Simulation summary

GaIn3As4 at −1.15% strain by HSE with spin-orbit coupling, exact exchange interpolated by composition -> lowest X- or L-valley energy relative to the Γ conduction-band minimum 0.587 eV
LiAsTeO6 in P312 by r2SCAN+rVV10 -> magnetization M 0.00 μB/atom
Si with 4×10¹³ cm⁻³ Al at +0.33% strain by effective-mass theory with HSE06 parameters and dopant level, in ionisation statistics -> carrier freeze-out point 57.0 K
strontium palladium arsenide (SrPdAs) in P63/mmc by r2SCAN+rVV10 -> cell volume per atom 23.4 Å3/atom
Zn2GeO4 in I-42d by DFT-PBEsol -> E_f -1.59 eV/atom
ThNi2B2C in I4/mmm, (110) surface, no spin by DFT (r2SCAN) -> surface energy 1.77 J/m²
TlSbF8 in P21 by G0W0 from r2SCAN -> calculated QP gap at the G0W0 level 5.30 eV
ordered Ba0.5Sr0.5Ge in Pmmn by DFT-PBE -> cell volume per atom 31.4 Å3/atom
indium zirconium iodide (In2ZrI6) in P21/c by r2SCAN+rVV10 -> magnetization M 0.00 μB/atom
PdAgAu intermetallic in Imm2, (110) surface plane by DFT (r2SCAN) -> workfunction 4.95 eV
TlPb2Cl7 in C2/m by r2SCAN+rVV10 -> cell volume per atom 27.5 Å3/atom
lithium platinum arsenide (Li2PtAs) in F-43m by r2SCAN+rVV10 -> E_f -0.68 eV/atom
CsPt4Al4 intermetallic in I4/m by DFT (r2SCAN) -> magnetization M 0.00 μB/atom
Au on Pd(100) at +2% strain, at 365 K and 0.2 ML/s by DFT-PBE -> intralayer diffusion barrier 0.633 eV, barrier for diffusion down a step 0.529 eV
CaS in F-43m by DFT (r2SCAN) -> density 1.93 g/cm3, cohesive energy E_c 4.66 eV/atom [measured: CaS (Fm-3m): cohesive energy = 925 kJ/mol (heats of formation); CaS (oldhamite, Fm-3m): density = 2.58 g/cm³ (specific gravity)]
Rh5AuAl4 in P4/mmm by DFT (r2SCAN) -> cell volume per atom 13.7 Å3/atom